DFT results

[GGA-PBEsol] Ca2NiAuIn4 (Amm2, No. 38): density of states within about 0.2 eV of the Fermi level = 0.398 states/eV per atom
[r²SCAN] BaCoAsO6 (P312, No. 149): electron effective mass = 2.20 electron masses
[HSE] W3TiV2C6 (P3m1, No. 156): volume = 10 Å³ per atom
[GGA-PBEsol] La2InGa3Al4 (Amm2, No. 38), +0.8% uniaxial strain along [001]: lowest optical phonon at the zone centre (negative if imaginary) = 70.29 cm⁻¹
[HSE] BaSrIn2 (P4/mmm, No. 123): computed band gap = 0.0 eV
[mBEEF] Ca4PSbO (I4mm, No. 107): electron effective mass = 0.31 electron masses
[GGA-PBEsol] BaSr2O3 (P-3m1): static dielectric constant = 29
[MACE-MPA-0 (machine-learned potential)] Cs5CuO2Te (P4/mmm), at 1 GPa: volume = 37 Å³ per atom